At the r²SCAN level, ScZr4N5 in C2/m (spin-orbit: if heavy) shows a phonon-limited resistivity at 300 K along the most conductive direction (r2SCAN, with any spin-orbit correction) of 14.36 μΩ-cm, a maximum-to-minimum directional resistivity ratio from r2SCAN with any spin-orbit coupling correction of 1.33, a phonon contribution to the resistivity at 77 K from Ziman's formula with the r2SCAN functional and any spin-orbit coupling (SOC) correction of 1.34 μΩ-cm, a r2SCAN phonon-limited temperature coefficient of resistivity α at 300 K with any correction for spin-orbit coupling of 0.440 % per K, a Drude momentum relaxation time of electrons at 300 K in r2SCAN, with any spin-orbit coupling correction included of 6.0 fs and a plasma frequency (r2SCAN, with any SOC correction) of 7.03 eV. At the linear response in r2SCAN level, orthorhombic Sc₃Se₂Si in Immm (spin-orbit: if heavy) shows an electron-phonon coupling constant λ of 0.22.